[transition-state theory on RPBE with r²SCAN+rVV10's prefactor] a single Al adatom at an A step (with a square microfacet), with Bi in every second site of its edge, of Al(111) (remark: the same calculation in r2SCAN+rVV10 missed its lab check on barriers; the adatom is metastable, as it's lower once it enters or rearranges the surface; the added element's arrangement is assumed): rate per path of descending the step by a hop (25 °C) = 79000 s⁻¹, rate per path of descending the step by a hop (100 °C) = 3.4e+06 s⁻¹, rate per path of descending the step by a hop (250 °C) = 2.5e+08 s⁻¹, rate per path of descending the step by a hop (400 °C) = 2.6e+09 s⁻¹
[transition-state theory on r²SCAN+rVV10] In monomer at a close-packed step on Ir(100) (remark: this method missed its lab check on barriers): rate per path of descending the step by a hop (25 °C) = 0.014 s⁻¹, rate per path of descending the step by a hop (100 °C) = 11 s⁻¹, rate per path of descending the step by a hop (250 °C) = 23000 s⁻¹, rate per path of descending the step by a hop (400 °C) = 1.6e+06 s⁻¹
[transition-state theory on r²SCAN+rVV10 with RPBE's prefactor] a single Al adatom at an A step (with a square microfacet) of Co(0001) (remark: this method missed its lab check on barriers): rate per path of descending the step by a hop (25 °C) = 5.2 s⁻¹, rate per path of descending the step by a hop (100 °C) = 1100 s⁻¹, rate per path of descending the step by a hop (250 °C) = 470000 s⁻¹, rate per path of descending the step by a hop (400 °C) = 1.4e+07 s⁻¹
[transition-state theory on PBEsol] single nickel adatom at an A-type step, with its square microfacet, on Pt(111) (remark: the same calculation in r2SCAN+rVV10 missed its lab check on barriers): rate per path of descending the step by a hop (25 °C) = 21000 s⁻¹, rate per path of descending the step by a hop (100 °C) = 940000 s⁻¹, rate per path of descending the step by a hop (250 °C) = 6.9e+07 s⁻¹, rate per path of descending the step by a hop (400 °C) = 7.5e+08 s⁻¹
[transition-state theory on RPBE with PBEsol's prefactor] Co monomer at a close-packed step on Pd(100) (remark: the same calculation in r2SCAN+rVV10 missed its lab check on barriers; the slab's magnetism may be an artefact): rate per path of descending the step by a hop (25 °C) = 1.7e-06 s⁻¹, rate per path of descending the step by a hop (100 °C) = 0.0083 s⁻¹, rate per path of descending the step by a hop (250 °C) = 140 s⁻¹, rate per path of descending the step by a hop (400 °C) = 29000 s⁻¹